| Compound | Symmetry | System | Theory | Remark | Result |
|---|---|---|---|---|---|
| In3GaN2As2 | P-4m2 | - | PBE+D3 | - | DOS near E_F (about ±0.4 eV) 0.172 states/eV per atom |
| CuCo2O4 (copper cobaltite) | R3m | - | revPBE | - | DOS near E_F (about ±0.4 eV) 0.618 states/eV per atom; spin polarization P close to the Fermi level -3.13 %; largest local magnetic moment (spin contribution) 2.382 μ_B |
| cobalt nickel silicide (CoNiSi4) | I41/amd | - | rSCAN | - | DOS near E_F (about ±0.4 eV) 0.181 states/eV per atom |
| Ni2GeO4F2 | Pnma | - | DFT (PBEsol) | - | DOS near E_F (about ±0.4 eV) 0.364 states/eV per atom; spin polarization P close to the Fermi level 66.05 %; largest local magnetic moment (spin contribution) 0.756 μ_B |
| CuGe2Pb3O6 | P4mm | - | rSCAN | doubtful | DOS near E_F (about ±0.4 eV) 0.112 states/eV per atom; spin polarization P close to the Fermi level -6.44 % |
| lithium cobalt manganese nitride (Li6CoMnN4) | I222 | +1.5% biaxial strain in the (001) plane | DFT (PBEsol) | doubtful | DOS near E_F (about ±0.4 eV) 0.410 states/eV per atom; ΔE vs. the undeformed cell 3.563 meV per atom; average in-plane stress (σ_xx + σ_yy)/2 (tensile > 0) 4.702 GPa |
| W2SeO9 | P4/mmm | at 4.5 GPa | DFT (PBE) | doubtful | DOS near E_F (about ±0.4 eV) 0.286 states/eV per atom |
| Ta3Si3C5 | Cm | +3% biaxial strain in the (001) plane | PW91 | - | DOS near E_F (about ±0.4 eV) 0.225 states/eV per atom |
| molybdenum rhenium sulfide (Mo3ReS8) | Pmm2 | -1% biaxial strain in the (010) plane | PBE+D3(BJ) | - | DOS near E_F (about ±0.4 eV) 0.234 states/eV per atom; ΔE vs. the undeformed cell 2.725 meV per atom; average in-plane stress (σ_xx + σ_yy)/2 (tensile > 0) -2.441 GPa |
| tantalum niobium titanium carbide (Ta3NbTi2C6) | C2 | at 10 GPa | r2SCAN meta-GGA | - | DOS near E_F (about ±0.4 eV) 0.286 states/eV per atom |
| copper gallium oxide (Cu4Ga2O7) | P63/mmc | - | r2SCAN meta-GGA | - | DOS near E_F (about ±0.4 eV) 0.505 states/eV per atom; spin polarization P close to the Fermi level -77.20 %; largest local magnetic moment (spin contribution) 0.633 μ_B |
| Ta3CS2 | Amm2 | - | DFT (PBEsol) | - | DOS near E_F (about ±0.4 eV) 0.482 states/eV per atom |
| niobium tungsten molybdenum selenide (Nb2WMoSe8) | Imm2 | -4.5% biaxial strain in the (010) plane, other dimensions held | PBE+D3(BJ) | doubtful | DOS near E_F (about ±0.4 eV) 0.453 states/eV per atom |
| Pd3Au2CuSn6 intermetallic | P-3m1 | - | RPBE | - | DOS near E_F (about ±0.4 eV) 0.399 states/eV per atom |
| Sn2Si4C5Ge | P3m1 | +3.6% biaxial strain in the (10-10) plane | PBEsol+D3(BJ) | - | DOS near E_F (about ±0.4 eV) 0.148 states/eV per atom |
| skutterudite-type NiSb3 | - | - | DFT (PBEsol) | - | DOS near E_F (about ±0.4 eV) 0.513 states/eV per atom |
| Fe2CoPt | Amm2 | - | DFT (PBE) | - | DOS near E_F (about ±0.4 eV) 1.017 states/eV per atom; spin polarization P close to the Fermi level -51.17 %; largest local magnetic moment (spin contribution) 2.830 μ_B |
| tungsten manganese silicide (W2Mn3Si) | P63/mmc | spins alternating (0001) planes | AM05 | - | DOS near E_F (about ±0.4 eV) 1.143 states/eV per atom; largest local magnetic moment (spin contribution) 1.241 μ_B; total energy relative to the ferromagnetically initialized calculation 8.26 meV per Mn atom |
| HfNb2TiO8 | Pm | -2.4% uniaxial strain along [100] | r2SCAN meta-GGA | - | DOS near E_F (about ±0.4 eV) 0.445 states/eV per atom; ΔE vs. the undeformed cell 2.956 meV per atom; longitudinal stress in uniaxial tension (+) or compression (−) -3.062 GPa |
| tantalum niobium nitride (TaNbN2) | P-6 | - | r2SCAN+SOC | - | DOS near E_F (about ±0.4 eV) 0.113 states/eV per atom |
| FePt2Cu | Pmmm | -2% uniaxial strain along [010] | DFT (PBEsol) | - | DOS near E_F (about ±0.4 eV) 0.736 states/eV per atom; largest local magnetic moment (spin contribution) 3.067 μ_B; ΔE vs. the undeformed cell 2.770 meV per atom; longitudinal stress in uniaxial tension (+) or compression (−) -3.148 GPa |
| Zr3CN2 | C2/m | C2/m order with 56% unlike pairs | optB88-vdW | - | DOS near E_F (about ±0.4 eV) 0.282 states/eV per atom; relative energy vs. the C2/m ordering with 50% heteroatomic pairs 0.286 meV per atom |
| MnAuNiIn intermetallic | F-43m | - | DFT-LDA | - | DOS near E_F (about ±0.4 eV) 0.583 states/eV per atom; spin polarization P close to the Fermi level -29.18 %; largest local magnetic moment (spin contribution) 3.620 μ_B |
| MoTaSi2 | Pmm2 | at 2.5 GPa | DFT (PBE) | - | DOS near E_F (about ±0.4 eV) 0.568 states/eV per atom |